Calculated properties

We ran r2SCAN+rVV10 on the tetragonal NbAs(001)/tetragonal MgF2(100) interface and found that its shortest film–substrate distance is 2.99 Å and its interfacial dipole shift is -0.06 eV.
We ran r2SCAN+U shifted to the HSE06 gap on Co2Ni3Li5O10 (P-1) and found that its refractive index at 589 nm is 2.22.
When Al2Rh2CoFeTi2 (P-4m2) is calculated with r2SCAN with spin–orbit coupling, the cobalt orbital moment m_orb for S ∥ c is 0.037 μB and the orbital moment μ_L of Co for spins parallel to the a axis is 0.036 μB.
We ran r2SCAN with HSE06 band edges on Nb at the Mo position in MoErO4Cl (C2/m) (Δμ at the growth limit of lowest defect ΔH_f) (remark: further charges may be stable) and found that its formation energy in the -1 charge state with the Fermi level at the valence band maximum is 3.55 eV.
We ran DFT (r2SCAN) on the 197Au Mössbauer spectrum of Zn2AuPd6 (P4_2/mnm) and found that its Au Mössbauer ΔE_Q is -1.05 mm/s, its main component V_zz of the EFG tensor at Au is -9.93 ×10²¹ V/m² and its Au quadrupolar asymmetry parameter η_Q is 0.11.
When Cu2Co3Y (P6/mmm) is calculated with r2SCAN with spin–orbit coupling, the magnetocrystalline anisotropy K is -0.0084 MJ/m³ and the magnetocrystalline anisotropy energy is -0.0015 meV per magnetic atom.
When CrV5Ge2 (P-4m2) is calculated with r2SCAN with spin–orbit coupling, the magnetocrystalline anisotropy K is -0.039 MJ/m³ and the magnetocrystalline anisotropy energy is -0.013 meV per magnetic atom.
We ran r2SCAN+rVV10 on amorphous Te-As (24 at.% As, balance Te) and found that its density ρ is 5.385 g/cm³.